Simulation summary

formula & symmetry & system & functional & remark & result & expt. \\
\hline
Ni5GaP & P4/mmm, No. 123 & - & DFT (PBEsol) & - & density of electronic states g(E) within roughly 0.2 eV on either side of the Fermi level 0.186 states/eV per atom; polycrystalline shear modulus in the Voigt-Reuss-Hill approximation 99.60 GPa; modulus of elasticity (Hill average) 258.3 GPa; elastic stiffness c11 318.2 GPa; elastic stiffness c12 163.6 GPa; elastic stiffness c13 154.4 GPa & - \\
PtNi6Cu & P4/mmm, No. 123 & - & MACE-MPA-0 (machine-learned potential) & - & lowest ω_opt(Γ) (< 0 if imaginary) 114.8 cm^-1 & - \\
ZnAs2F12 & P-1 & - & r²SCAN+D3(BJ) & - & a-axis lattice constant 4.822 angstrom; unit-cell parameter b 5.207 angstrom; unit-cell parameter c 8.336 angstrom; D_calc 4.159 g/cm3; average nearest-neighbor distance ⟨d_NN⟩ 1.764 angstrom; shortest F–X distance (X in the first shell) 1.692 angstrom & - \\
Cu2CrGeSe4 & I-42m, No. 121 & under biaxial strain of +3% in the (001) plane & DFT (PBEsol) & - & mean atomic volume 21.9 Å³/atom & - \\
CsTcI6 & R-3m & - & TM & doubtful: it includes the strain energy of another functional's geometry & heat of formation -0.55 eV per atom & - \\
Co2Pt4AuCu & P4mm, No. 99 & - & LDA (VWN) & - & density of electronic states g(E) within roughly 0.2 eV on either side of the Fermi level 0.919 states/eV per atom; spin polarisation in the vicinity of the Fermi level -45.23 %; highest spin magnetic moment among all atomic sites 1.892 μB & - \\
Hf2Mn4Al3 & P-3m1 & spins ferromagnetic & DFT (PBEsol) & - & mean atomic volume 13.8 Å³/atom & - \\
Ga2Al2As3Sb & R3m, No. 160 & using the Ga2Al2P3Sb cell parameters & DFT (PBEsol) & - & polycrystalline shear modulus in the Voigt-Reuss-Hill approximation 36.92 GPa; modulus of elasticity (Hill average) 97.79 GPa; elastic stiffness c11 149.7 GPa; elastic stiffness c12 66.97 GPa; elastic stiffness c13 59.47 GPa & - \\
VCo3 & P6_3/mmc, No. 194 & - & DFT-LDA & - & density of electronic states g(E) within roughly 0.4 eV on either side of the Fermi level 1.070 states/eV per atom & - \\
CrPt4 & P-1, No. 2 & under biaxial strain of -3.6% in the (100) plane & MACE-MPA-0 (machine-learned potential) & - & mean atomic volume 14.7 Å³/atom & - \\
MnTaSe3 & P2_1/m, No. 11 & under 1 GPa pressure & HSE06 hybrid DFT & - & density of electronic states g(E) within roughly 0.2 eV on either side of the Fermi level 0.461 states/eV per atom; highest spin magnetic moment among all atomic sites 4.106 μB & - \\
ScCuPb & P6_3mc, No. 186 & - & DFT (PBEsol) & - & theoretical band gap 0.00 eV & - \\
Ba3Lu2Se6 & I4/mmm, No. 139 & - & vdW-DF2 & - & theoretical band gap 1.34 eV & - \\
manganese diboride & P6/mmm, No. 191 & under uniaxial strain of -1.2% in the [0001] direction & mTASK & - & net magnetic moment μ 0.00 Bohr magnetons per atom & unstrained MnB2 (AlB2 type, P6/mmm): saturation moment per atom 0.0833 μB (bulk magnetic measurements) \\
LaCoPtSi2 & P4/nmm, No. 129 & in the ferromagnetic phase & r2SCAN meta-GGA & - & mean atomic volume 17.2 Å³/atom & - \\
La2Y3LuO9 & P3m1 & +1.6% biaxial strain in the (10-10) plane & SevenNet-l3i5 (machine-learned potential) & - & mean atomic volume 14.8 Å³/atom & - \\
In2Al4As3P3 & P3m1 & - & DFT (PBEsol) & - & transverse elastic wave velocity in the polycrystal 3.084 km s⁻¹; θ_D from the mean sound velocity 358.4 K & - \\
Ti2ZrCo3 & P4/mmm & on the lattice of Hf2ZrCo3 & r2SCAN meta-GGA & doubtful & density of electronic states g(E) within roughly 0.2 eV on either side of the Fermi level 0.539 states/eV per atom; spin polarisation in the vicinity of the Fermi level 61.82 %; highest spin magnetic moment among all atomic sites 1.632 μB; orbital moment of the most magnetic element 0.041 μB & - \\
ScAg5 & C2/m, No. 12 & under biaxial strain of -1% in the (010) plane & r2SCAN meta-GGA & - & theoretical band gap 0.00 eV & - \\
Cu2NiAl2B2 & Cmmm, No. 65 & - & DFT (PBEsol) & - & heat of formation -0.05 eV per atom & - \\
Ba3ZrTiRuO9 & Amm2, No. 38 & - & DFT (PBEsol) & - & heat of formation -2.83 eV per atom & - \\
scheelite-type barium tungsten oxide & - & under biaxial strain of -1.5% in the (001) plane & HSE06@PBE & - & theoretical band gap 6.50 eV & - \\
Mg3CdBeSeTe4 & Cm & - & DFT (PBEsol) & - & avg. NN distance at the Be site (4 neighbors) 2.437 angstrom & - \\
GdPdSn & P-62m, No. 189 & using the GdPdAl cell parameters & PBEsol+SOC & - & theoretical band gap 0.00 eV & - \\
Cd2Zn2SeTe3 & Fmm2, No. 42 & - & HSE06 hybrid DFT & - & mean atomic volume 30.4 Å³/atom & - \\
Cr3Mo3Sn2 & R-3 & - & DFT (PBEsol) & - & elastic stiffness c33 338.0 GPa; elastic stiffness c44 116.5 GPa; Voigt-Reuss-Hill Poisson ratio ν_VRH 0.299; polycrystalline longitudinal sound velocity 6.161 km s⁻¹; transverse elastic wave velocity in the polycrystal 3.297 km s⁻¹; θ_D from the mean sound velocity 446.2 K & - \\
cesium tetrafluoroantimonate & C2, No. 5 & using the CsAsF4 cell parameters & DFT (PBEsol) & - & theoretical band gap 4.25 eV & - \\
TaTi3SiC2 & Cmcm, No. 63 & - & HSE06 hybrid DFT & - & mean atomic volume 12.7 Å³/atom & - \\
Zr2CrAu & P4/mmm & - & r2SCAN meta-GGA & - & density of electronic states g(E) within roughly 0.2 eV on either side of the Fermi level 0.846 states/eV per atom; mean carrier speed at the Fermi energy 3.493 10⁵ m/s & - \\
SbSe2 & C2/m & -2% biaxial strain in the (001) plane & rVV10 & - & mean atomic volume 28.1 Å³/atom & - \\
Cs2TiBr4I2 & Immm, No. 71 & - & DFT-LDA & doubtful & electron effective mass m* 1.18 m0 & - \\
Mn3As2O8 & P-1, No. 2 & - & MACE-MPA-0 (machine-learned potential) & not the ground state & polycrystalline shear modulus in the Voigt-Reuss-Hill approximation 23.45 GPa; modulus of elasticity (Hill average) 61.94 GPa; Voigt-Reuss-Hill Poisson ratio ν_VRH 0.321; polycrystalline longitudinal sound velocity 4.676 km s⁻¹; transverse elastic wave velocity in the polycrystal 2.404 km s⁻¹; θ_D from the mean sound velocity 333.1 K & - \\